First-principles data

Q: What does harmonic transition-state theory on RPBE//rev-vdW-DF2 give for the reaction O2* → 2 O* on Ru(0001) precovered with 2.5 acac per nm² (1.59 nm² cell, acac: acetylacetonate) (remark: the barrier may be far too high, as the top wasn't joined to the reactant; no saddle, as the path falls straight to the products)?
A: The log10 of the reverse rate constant in s⁻¹ at 300 °C, per site at unit coverages is -20.3.